Formula & Space group & Functional & Remark & Magnetization M [μB/atom] \\
\hline
Sr$_5$BiCuTi$_5$O$_{18}$ & P3, #143 & r2SCAN & the magnetic order is undecided & 0.07 \\
Ga$_5$V$_4$O$_{16}$(PO$_4$)·H$_2$O & P1, #1 & r2SCAN & - & 0.00 \\
Ba$_7$CuFe$_8$As$_{16}$O$_{44}$ & Pm, #6 & r²SCAN+U & the magnetic order is undecided & 0.01 \\
Re3B & P63/mcm & r2SCAN & - & 0.00 \\
Na$_2$Ba$_3$HgAs$_2$S$_2$ & P$\bar{3}$m1, #164 & r2SCAN & - & 0.00 \\
SrScZr$_2$N$_4$ & R$\bar{3}$m, #166 & r2SCAN & - & 0.00 \\
NaLa$_2$Zr$_3$ & P$\bar{3}$m1, #164 & r2SCAN & - & 0.00 \\
RhSbS & Pca21 & r²SCAN+rVV10 & - & 0.00 \\
Sc2Si & Pnma & r2SCAN & - & 0.61 \\
MnP-type NiSi & Pnma, #62 & revTPSS & - & 0.00 \\
Ti$_2$ON$_2$ & P1, #1 & r2SCAN & - & 0.00 \\
Mg$_7$Sn$_8$GeF$_{48}$ & R$\bar{3}$, #148 & r2SCAN & - & 0.00 \\
BaAu$_2$SiSe$_4$ & I222, #23 & r²SCAN+rVV10 & - & 0.00 \\
Cu$_6$Au$_3$Be$_2$Zn$_4$ & C2/m, #12 & r2SCAN & - & 0.00 \\
AgGePH$_3$Br$_3$ & R3m, #160 & HSE06 & - & 0.00 \\
Sn$_3$NiPr & I4mm, tetragonal & r2SCAN & 4f moments left out & 0.00 \\